DFT results

## CaPS3 (R-3)
r²SCAN+D4 results
hole effective mass (harmonic mean over directions): 1.487 m0

## AsSeCl (P6_3mc)
LDA results
hole effective mass (harmonic mean over directions): 0.702 m0
shear modulus (VRH average): 19.87 GPa
Young's modulus E in the Hill approximation: 49.96 GPa
C11: 90.32 GPa
C12: 29.06 GPa